crystal & symmetry & theory & remark & result \\
\hline
Cs$_2$TlCrI$_6$ (cesium thallium chromium iodide) & #225 & hybrid DFT (HSE06) & - & sizes of the largest moments within atomic spheres (Cr) 3.26 μB \\
Sr2FeO3I & P4/nmm & hybrid DFT (HSE06) & - & sizes of the largest moments within atomic spheres (Fe) 3.81 μB; sizes of the largest moments within atomic spheres (O) 0.20 μB \\
Ba$_2$HoUO$_6$ (barium holmium uranium oxide) & #87 & hybrid DFT (HSE06) & 4f moments left out & sizes of the largest moments within atomic spheres (U) 0.88 μB \\
CsTi(SO4)2 & P-1 & hybrid DFT (HSE06) & - & sizes of the largest moments within atomic spheres (Ti) 0.73 μB \\